Computed values

Within SCAN, hexagonal BaGeHg [P6₃/mmc, no. 194] (remark: doubtful: it includes the strain energy of another functional's geometry) is found to have a formation enthalpy of -0.69 eV atom⁻¹.

Within r2SCAN, monoclinic Co₂Fe₂Pd [C2/m, no. 12] is found to have a net magnetization of 1.95 Bohr magnetons per atom.

orthorhombic O₃PbZr [Amm2, no. 38] was studied in optB88-vdW, where its theoretical bandgap equals 2.70 eV.

Within HSE06, hexagonal AlMg₂Ni [P6₃/mmc, no. 194] (uniaxial strain ∥ [1-100]: +0.75%) is found to have an atomic volume of 16.7 Å³ per atom.